According to B2GP-PLYP-D3(BJ)//ωB97X-D3(BJ), the gas-phase dissociative electron attachment e⁻ + ZrMeF3 → ZrF3 + CH3⁻ (remark: not checked against measurements) has a thermochemical threshold energy at 0 K of 3.17 eV.

According to HSE06 ΔSCF on r2SCAN+rVV10 geometries, a Ga atom (in C2H6GaO; bonded to O and C, and to 2 O of the surface) of the adsorbed product of the step O-GaEt2* + H2O → O-GaEt(OH)* + C2H6 (earlier: GaEt3 binds at O-H and loses Et as C2H6) on silanol-terminated SiO$_2$ (α-cristobalite, (101) face) with 4.9 single ≡Si–OH sites per nm² (adsorbate coverage of 0.61 per nm²) (remark: its lab check passed, but had no case like this; its calibration, in a metal, may not carry over; the product may have lower forms) has a core-level Ga 2p3/2 binding energy (from the vacuum level of the adsorbate-free surface, calibrated to one measured line) of 1123.59 eV.

According to optB86b-vdW on r2SCAN geometries, cobalt incorporated on the tungsten sublattice in WSi$_2$ (I4/mmm) (chemical-potential range limited by precipitation of the pure elements or by vacancies forming spontaneously, without other compounds as competing phases) (remark: not checked against measurements; may not be converged with the cell's size; the lone guest isn't fully relaxed) has a solution energy (W-rich, Co from bulk Co) of 1.48 eV and a solution energy (Si-rich, Co from bulk Co) of 0.56 eV.

According to r2SCAN+rVV10, the reaction Si-C + H2 → Si-H + H-C of one molecule with one Si-C bond in non-crystalline SiC hydrogenated to 42 at.% H (cell formula Si$_{40}$C$_{44}$H$_{60}$) (attack on Si (linked to 1 H, 3 C) with C leaving (linked to 2 H, 2 Si, at 108°/111°/112° to the breaking bond), for one representative linkage of 1.88 Å) (remark: this method missed its lab check on reaction energies; the glass is a bond-switching model) has a free energy of reaction (each gas at 1 bar, 25 °C) of 0.78 eV, a free energy of reaction (each gas at 1 bar, 400 °C) of 1.24 eV and a free energy of reaction (each gas at 1 bar, 900 °C) of 1.87 eV.

At the scalar-relativistic r2SCAN level, an isolated pair of neutral V and Pd atoms (lowest electronic state found, spin-unrestricted) shows an expectation value of S² (0.6 Å apart) of 3.77, an expectation value of S² (0.7 Å apart) of 3.78, an expectation value of S² (0.8 Å apart) of 3.79, an expectation value of S² (0.9 Å apart) of 3.80, an expectation value of S² (1 Å apart) of 3.81 and an expectation value of S² (1.1 Å apart) of 3.80.

At the HSE06 on r2SCAN geometries level, an extra Ru atom in organosilicate glass (SiCOH) with CH2 as a quarter of its bridges (charge -1, Fermi level at mid-gap, mean over cells' lowest sites) (remark: not checked against measurements; the glass is a bond-switching model) shows a solution energy (against a free Ru atom) of 0.08 eV.

At the scalar-relativistic Hartree-Fock level, the rubidium–yttrium neutral-atom pair in isolation (lowest electronic state found, classical scattering, repulsive part of the potential, vs. center-of-mass energy) (remark: not checked against measurements) shows a momentum-transfer cross section (at 100 eV) of 5.39 Å², a momentum-transfer cross section (at 300 eV) of 3.16 Å², a momentum-transfer cross section (at 1000 eV) of 1.60 Å² and a momentum-transfer cross section (at 3000 eV) of 0.832 Å².

At the r2SCAN+rVV10 level, a top Zr atom (originally bonded to 6 O) carrying 2 CF3COO (the surface has 2 H on its O atoms) on bare monoclinic ZrO2(-111) (1.33 nm² cell) (remark: a state may be metastable) shows a Bader charge of the Zr atom of 2.71 e, a total Bader charge of the ligands of -1.59 e, an outward displacement of the Zr atom of -0.02 Å, a length of the Zr atom's shortest bond to the surface of 2.06 Å and a number of the Zr atom's remaining bonds to the surface of 5.

According to ωB97M-V//PBE0-D3(BJ), gaseous [MoI5]2 (remark: spin-contaminated; a ground state's spin is unsure) has an energy of the broken-symmetry singlet relative to the triplet of 0.0 kJ/mol.

At the r²SCAN level, a near-interface Al dangling bond back-bonded to three N for Si$_3$N$_4$ on polar Al$_{0.25}$Ga$_{0.75}$N faces (0.7 Å into the Al0.25Ga0.75N from interface 1, the metal face, (0001), of Al0.25Ga0.75N against Si3N4, total charge 0, reaction: among the atoms of Al-H + HF, a step that breaks Al-H and N-H and forms H-H) (remark: one path at one site in one model; a more direct path may be much lower; not checked against measurements) shows a forward barrier of 0.30 eV and a reverse barrier of 0.49 eV.

At the B2GP-PLYP-D3(BJ)//ωB97X-D3(BJ) level, dissociative ionization of gaseous Au(NH$_3$) to Au + NH$_3$⁺ + 2 e⁻ by electron impact (remark: not checked against measurements) shows a thermochemical threshold energy at 0 K of 10.57 eV.

According to ωB97M-V/SMD//B3LYP-D4 with 12 explicit outer waters and a learned potential's vibrations, the aqueous conversion of [Cu(C3H4N2)(H2O)3]⁺ (tetrahedral, singlet, ligand bound by 1 ring N, protonated at ring N) to [Cu(C3H4N2)(H2O)2]⁺ (trigonal planar, singlet, ligand bound by 1 ring N, protonated at ring N) (balanced by liquid water; ligand, in any protonation state: pyrazole) (remark: not checked against measurements; unsure by about 10 kJ/mol) has a standard Gibbs energy change at 25 °C of 14.0 kJ/mol.